Within r2SCAN+rVV10, a surface Ta atom (bonded to 5 N, and to C of the adsorbate; 0.5 Å below the adsorbate-free surface's top heavy atom; one of 4 alike) beside intact adsorbed MgCp2 on bare cubic TaN(100), distorted (coverage 0.65 per nm²) (remark: the thin slab distorts; the surface is metastable, as it has a lower form; partly dissociated, with a bond stretched by over 18%) is found to have a d_min(Ta–N) of 2.19 Å, a longest Ta–N bond of 2.32 Å and a Ta–C bond length to the adsorbate of 2.28 Å.